First-principles data

formula & case & functional & shortest O(adsorbate)-Co(surface) bond length [Å] \\
\hline
BuOH adsorbed on bare Co(0001) & adsorbed as the whole molecule, 1.19 per square nanometre & vdW-DF2 & 2.27 \\